Simulation summary

Task: estimate the r2SCAN+rVV10 result for the etch step (*O)3Si(CH3) + HCl(g) → (*O)2SiCl(CH3) + *OH (HCl breaking the Si-O back bond) on amorphous SiO$_2$ functionalized with Si-CH$_3$ at 4.1 groups per nm² (at the Si that starts bonded to O at 1.62, O at 1.64, O at 1.67 and C at 1.85 Å, whose 1.62 Å bond breaks, 1.45 nm² cell) (remark: one patch of a glass that a learned potential made; one site of one small amorphous model; the saddle covers only part of the step; so low a frequency is only rough).
Answer: lower limit on the imaginary-mode frequency ν$_i$ at the saddle point 107 1/cm

Task: estimate the r2SCAN+rVV10 result for the etch step (*Si)3Si(CH3) + HF(g) + H2O(g) → (*Si)2SiF(CH3) + *SiH + H2O(g) (HF breaking the Si-Si back bond, with H2O as the proton's relay) on CH$_3$-Si(111) (every atop Si site bearing one CH$_3$) (1.15 nm² cell).
Answer: lower limit on the imaginary-mode frequency ν$_i$ at the saddle point 1162 1/cm

Task: estimate the r2SCAN+rVV10 result for the etch step (*N)3SiF + HF(g) + H2O(g) → (*N)2SiF2 + *NH + H2O(g) (HF breaking the Si-N back bond, with H2O as the proton's relay) on amorphous Si3N4 with 4.3 NH2 and 4.3 NH per nm² (at a site where one Si atom starts bonded to F at 1.59, N at 1.73, N at 1.76, N at 1.78 Å, 1.16 nm² cell) (remark: one patch of a glass that a learned potential made; one site of one small amorphous model; the surface is metastable, as it has a lower form).
Answer: lower bound on the imaginary frequency of the first-order saddle point 179 1/cm